Formula  Space group  System  Functional  Remark  Result
GaScN2  P3m1  on the lattice of GaAlN2  GLLB-SC  doubtful  hole mass (harmonic mean over directions) 7.444 m_e
chalcopyrite magnesium silicon arsenide  -  -  WC  -  hole mass (harmonic mean over directions) 0.214 m_e; shear modulus (Hill average) 26.45 GPa; Young's modulus (Hill average) 69.40 GPa; elastic constant C11 97.23 GPa; elastic constant C12 44.57 GPa
orthorhombic Zr3HfO8  Amm2, #38  pressure: 15 GPa  GGA-PBE  -  hole mass (harmonic mean over directions) 1.091 m_e
YTlOSe  Pmm2  +1.6% biaxial strain in the (010) plane, other dimensions held  GGA-PBE  doubtful  hole mass (harmonic mean over directions) 0.607 m_e
orthorhombic TiZrBa2O6  Pmm2, #25  uniaxially strained by +0.75% along [001]  WC  doubtful  hole mass (harmonic mean over directions) 1.264 m_e
orthorhombic tantalum(V) oxide  Cmmm, #65  uniaxially strained by +0.8% along [100]  GGA-PBE  -  hole mass (harmonic mean over directions) 2.125 m_e
kutnahorite (MnCaC2O6)  -  at the lattice parameters of CaMgC2O6  AM05+U  -  hole mass (harmonic mean over directions) 2.446 m_e; largest spin moment on one atom 4.615 μB
orthorhombic TiCd2O4  Pbam, #55  -  GGA-PBE  -  hole mass (harmonic mean over directions) 1.206 m_e; shear modulus (Hill average) 44.74 GPa; Young's modulus (Hill average) 121.2 GPa
trigonal Mo2WS4Se2  P3m1, #156  uniaxially strained by +2.25% along [1-100], zero transverse strain  GFN1-xTB (tight binding)  doubtful: it relaxed to a cell whose proportions differ from the given one's by over 8%  hole mass (harmonic mean over directions) 0.704 m_e; energy relative to the unstrained cell 4.364 meV/atom; uniaxial stress, positive in tension 3.370 GPa
tetragonal Sn2Ba3  P43212, #96  -  LDA  -  hole mass (harmonic mean over directions) 0.800 m_e
AsI3  R-3  +2% uniaxial strain along [1-100], other dimensions held  rev-vdW-DF2  doubtful  hole mass (harmonic mean over directions) 0.864 m_e
monoclinic Ti2GeO6  C2, #5  -  LDA  doubtful  hole mass (harmonic mean over directions) 2.699 m_e
PbZnTe2  P63mc  -  GGA-PBE  -  hole mass (harmonic mean over directions) 0.446 m_e
trigonal ScGe2SbTe5  P3m1, #156  -0.75% isotropic strain within the (0001) plane  rev-vdW-DF2  -  hole mass (harmonic mean over directions) 0.127 m_e; energy relative to the unstrained cell 0.901 meV/atom; mean in-plane stress, positive in tension -0.636 GPa
orthorhombic AlGa2As3  Imm2, #44  -  GGA-PBEsol  -  hole mass (harmonic mean over directions) 0.128 m_e
monoclinic LuYSi2O7  C2, #5  uniaxially strained by -0.8% along [001]  GGA-PBEsol  -  hole mass (harmonic mean over directions) 2.465 m_e; energy relative to the unstrained cell 0.360 meV/atom; uniaxial stress, positive in tension -0.992 GPa
orthorhombic Ga2InP3  Cmc21, #36  uniaxially strained by +2% along [100]  GGA-PBE  -  hole mass (harmonic mean over directions) 0.201 m_e; energy relative to the unstrained cell 2.925 meV/atom; uniaxial stress, positive in tension 2.110 GPa
tetragonal titanium orthosilicate  I41md, #109  -  GGA-PBEsol  -  hole mass (harmonic mean over directions) 1.531 m_e
tetragonal SrMgO4  I422, #97  -  GGA-PBEsol  -  hole mass (harmonic mean over directions) 1.406 m_e
rhombohedral GaScO3  R32, #155  -  LDA  doubtful  hole mass (harmonic mean over directions) 1.367 m_e
monoclinic TiHf2S6  C2/m, #12  +2% isotropic strain within the (001) plane  r2SCAN+D3(BJ)  -  hole mass (harmonic mean over directions) 0.754 m_e; mean in-plane stress, positive in tension 3.387 GPa
tetragonal hafnium zirconate  P-4m2, #115  uniaxially strained by +2% along [001]  r²SCAN  -  hole mass (harmonic mean over directions) 1.331 m_e
rhombohedral PtZnF6  R-3, #148  uniaxially strained by +1% along [11-20]  WC  doubtful  hole mass (harmonic mean over directions) 3.256 m_e
3R-MoSSe  R3m  -2% biaxial strain in the (0001) plane  PBE+D3(BJ)  -  hole mass (harmonic mean over directions) 0.924 m_e; energy relative to the unstrained cell 12.23 meV/atom; mean in-plane stress, positive in tension -5.327 GPa
cubic lead titanium oxide  -  -  GGA-PBE  -  hole mass (harmonic mean over directions) 0.416 m_e
trigonal AlInCu2O4  P-3m1, #164  -  GGA-PBE  doubtful  hole mass (harmonic mean over directions) 3.498 m_e
trigonal SnSi4C5  P3m1, #156  uniaxially strained by +4.5% along [11-20], zero transverse strain  PBE+D3(BJ)  -  hole mass (harmonic mean over directions) 0.608 m_e; energy relative to the unstrained cell 28.44 meV/atom; uniaxial stress, positive in tension 16.99 GPa
tetragonal lutetium(III) phosphate  I41/amd, #141  at the lattice parameters of LuVO4  r2SCAN+rVV10  doubtful  hole mass (harmonic mean over directions) 2.946 m_e
monoclinic Al2Ga3P4As  Cm, #8  uniaxially strained by +3% along [001]  GLLB-SC  -  hole mass (harmonic mean over directions) 0.294 m_e
trigonal AlGaCu2O4  P-3m1, #164  uniaxially strained by -1% along [0001]  revPBE+D3(BJ)  doubtful  hole mass (harmonic mean over directions) 1.730 m_e
monoclinic disodium carbonate  -  -  r²SCAN  doubtful  hole mass (harmonic mean over directions) 2.983 m_e
Ga2Al3Sb5  Cm  -4.5% biaxial strain in the (001) plane  GLLB-SC  -  hole mass (harmonic mean over directions) 0.156 m_e